Simulation summary

Compound	Symmetry	System	Functional	Remark	Result
Ir	No. 225	yttrium replacing iridium at the intrinsic stacking fault on the (111) plane	r2SCAN	this method missed its lab check	Δγ per 1% of sites (dilute random solution estimate) -33.3 mJ/m²
B in place of one Rh atom 3.7 Å below the Rh(100) surface	-	B relaxes off the site	BEEF-vdW on rescaled rev-vdW-DF2 geometries	the same calculation in rev-vdW-DF2 missed its lab check on pure metals	E_form(B_Rh) with respect to BH3(g) − 3/2 H2(g) and solid Rh 0.33 eV
TaRuSi	No. 46	r2SCAN structure, axes c < a < b	LAK + Boltzmann transport with a constant mean free path	not checked against measurements	orbital magnetoresistance with the field perpendicular to the current (three-axis average, field × mean free path = 100 T nm) 2.6 %; orbital magnetoresistance with the field perpendicular to the current (three-axis average, field × mean free path = 1000 T nm) 91 %; longitudinal orbital MR (three-axis average, field × mean free path = 100 T nm) 0.82 %; longitudinal orbital MR (three-axis average, field × mean free path = 1000 T nm) 19 %
c-BP	-	interstitial Na atom, charge +1, no free-carrier scattering, 1e20 defects/cm³	PBEsol (partly with r²SCAN force constants) + T-matrix and Boltzmann transport	the same calculation in r2SCAN missed its lab check on dopants that give free carriers	phonon thermal conductivity at 300 K including only the defect's force-constant perturbation and not its mass 290 W/(m·K)